Compound	Case	Theory	Remark	Arrhenius activation energy at 250 °C, relative to the adsorbed state [eV]	Decadic logarithm of the rate coefficient in s⁻¹ for reaction out of the adsorbed state at 250 °C	log10 of the reactive sticking coefficient at 250 °C
Co native oxide surface model: wurtzite CoO(0001), 5.7 OH/nm², all bridging	reaction [C4H9S]* + HfCl4 → Cl* + [C4H9S]HfCl3 at a full inhibitor layer of butanethiol (bound by BuSH + OH* → C4H9S* + H2O; 5.7 per nm²), 1.40 nm² supercell, gas pressure 10 Pa	transition-state theory on HSE06-D3(BJ)//r2SCAN+rVV10	not checked against measurements; from a constrained structure, not a true saddle; with estimated vibrations	2.72	-14.5	-28.6